Simulation summary

DFT (r2SCAN) predicts that SrMg4Ag (space group Pmma) has an interband ε2 (3 eV) of 4.5 and an interband ε2 (5 eV) of 1.7.
DFT (r2SCAN) predicts that Li4AgGaAl2 (space group P-4m2) has a states at the Fermi level of 0.21 per eV per atom.
r2SCAN+U predicts that RbNiFeF6 (space group P312) has a field gradient Vzz (Rb) of -5.09 ×10²¹ V/m², a field gradient's asymmetry (Rb) of 0.00, a quadrupole coupling size (Rb) of 16.4 MHz, a highest NQR line (Rb) of 8.21 MHz, a field gradient Vzz (Ni) of 0.73 ×10²¹ V/m² and a field gradient's asymmetry (Ni) of 0.00.
r2SCAN+rVV10 gives KLaTeSe (space group R3m) a nearest neighbours (La–Se) of 3.04 Å, a nearest neighbours (La–Te) of 3.22 Å and a nearest neighbours (K–Se) of 3.38 Å.
DFT (r2SCAN) predicts that Ba3Sn4Ge2 (space group C2/m) has a shear modulus of 24.2 GPa, a Young's modulus of 60.5 GPa, a Poisson ratio of 0.25, a density of 5.72 g/cm³, a hydrostatic bulk modulus of 39.6 GPa and a universal anisotropy index of 1.6.
DFT (r2SCAN) predicts that Li5ThO5 (space group C2/m) has a site moments (Th) of 0.09 μB.
r2SCAN+rVV10 shifted to the HSE06 gap predicts that Cs2RbCd2Br7 (space group I4/mmm) has a refractive index at long wavelengths of 1.83, an electronic permittivity of 3.36, a refractive index at 589 nm of 1.89, a birefringence at long wavelengths of 0.005, a birefringence at 589 nm of 0.005 and a Abbe number of 18.
DFT (r2SCAN) gives CeRhGa (space group Pnma) a plasma frequency of 2.37 eV, a rms Fermi velocity of 1.75 ×10⁵ m/s, a resistivity times mean free path of 19.7 ×10⁻¹⁶ Ω m², a lowest plasma frequency of 2.13 eV, a highest plasma frequency of 2.73 eV and a resistivity times mean free path along best axis of 15.7 ×10⁻¹⁶ Ω m².